First-principles data

compound, symmetry, functional, remark, result
BNi7, "P6_3/mmc, hexagonal", r2SCAN, the magnetic order is undecided, maximum on-site magnetic moment 0.86 μ_B; Js 0.00 T; magnitude of the spin polarisation P at the Fermi energy 0.00 %; FM stabilisation energy against the most favourable competing order -1 meV per magnetic atom
CaTiSe2, P-1, r2SCAN, -, calculated minimum direct energy gap 0.18 eV
Mo2N5Y, "P-1, triclinic", r2SCAN, -, ρ 6.32 g cm⁻³; E_hull (compound itself excluded from the hull) 80 meV per atom; cohesive energy (E_coh) 5.70 eV per atom; DOS at the Fermi level 0.22 per eV per atom
SrYMgZr2N5, R3m, r2SCAN, -, ρ 5.63 g cm⁻³; E_hull (compound itself excluded from the hull) 47 meV per atom; cohesive energy (E_coh) 5.91 eV per atom
AlHfMg, "Imma, orthorhombic", r2SCAN, -, ρ 6.70 g cm⁻³; E_hull (compound itself excluded from the hull) 174 meV per atom; cohesive energy (E_coh) 4.03 eV per atom; DOS at the Fermi level 0.43 per eV per atom
AlGaO5Pt, "P2/m, monoclinic", r2SCAN, -, average volume per atom 11 Å^3/atom
Bi2LaPd, "P4/nmm, tetragonal", r2SCAN+rVV10, -, average volume per atom 27 Å^3/atom
MoO4Ta, "P-1, triclinic", r2SCAN, -, ρ 8.21 g cm⁻³; cohesive energy (E_coh) 6.73 eV per atom
Rh2WO6, P42/mnm, r2SCANh, -, calculated band gap Eg 0.9 eV
PtS2Sn, "C2/c, monoclinic", "PET-MAD, harmonic, on a structure that the potential relaxed and DFT didn't", -, lowest Γ-point optical phonon frequency from a machine-learned potential (negative if imaginary) 18 cm⁻¹; maximum phonon frequency at Γ from a machine-learned interatomic potential (no NAC) 395 cm⁻¹; MLIP-predicted frequency of the softest cell-doubling mode (negative for an unstable mode) -2 cm⁻¹; maximum phonon frequency (machine-learning potential) 395 cm⁻¹
CuIrSi2, "C2/m, monoclinic", r2SCAN, -, calculated band gap Eg 0.0 eV
Zn4SnO5, R-3m, r2SCAN+rVV10, the magnetic order is undecided, total magnetic moment per atom 0.0 Bohr magnetons per atom